| compound | symmetry | theory | result |
|---|---|---|---|
| rhombohedral La2MgTiO6 | R-3 | r²SCAN | EFG tensor eigenvalue Vzz for O 1.41 ×10²¹ V/m²; EFG asymmetry (O) 0.24; unsigned quadrupole coupling constant (QCC) of O 0.873 MHz; max. NQR freq. (O) 0.259 MHz |
| tetragonal Ba2SrCaNi | P4/mmm | r²SCAN | Ca–Ni nearest-neighbor distance 2.94 Å; Ba–Ni nearest-neighbor distance 3.08 Å; Ba–Sr nearest-neighbor distance 4.26 Å |
| Tl3MnSb2S6 | P-1 | r²SCAN | energy above the hull (EAH) 46 meV atom⁻¹; E_coh per atom 3.17 eV atom⁻¹; theoretical density 6.09 g/cm3; spin-orbit-corrected formation energy per atom -0.444 eV atom⁻¹ |
| monoclinic Sr4RhPd | C2/c | r²SCAN | elastic stiffness constant C44 11.4 GPa; elastic stiffness constant C55 14.3 GPa; elastic stiffness constant C66 4.6 GPa; elastic stiffness constant C15 4.2 GPa; elastic stiffness constant C25 3.8 GPa; elastic stiffness constant C35 1.0 GPa |
| triclinic NbOTe4Cl4 | P-1 | r²SCAN+rVV10 | calculated SOC-corrected minimum direct gap 0.79 eV |
| trigonal Rh2PtZn3 | P-3m1 | r²SCAN | bulk modulus B0 199 GPa |
| AgGaSn | Cm | r²SCAN | elastic stiffness constant C46 6.0 GPa |
| BaYPdTe3 | Cmcm | r²SCAN+rVV10 | Pd–Te nearest-neighbor distance 2.67 Å; Y–Te nearest-neighbor distance 3.02 Å; Ba–Te nearest-neighbor distance 3.46 Å |